DFT results

SevenNet-l3i5 (machine-learned potential) run on Ga₃B₂P₂Sb₃ (I4̄m2) (remark: doubtful: it relaxed to a cell whose proportions differ from the given one's by over 8%; without LO-TO splitting) finished: highest Γ-point phonon frequency = 598 cm^-1
PBEsol run on BiHfSc (I4/mmm) finished: volume = 23.2 A^3/atom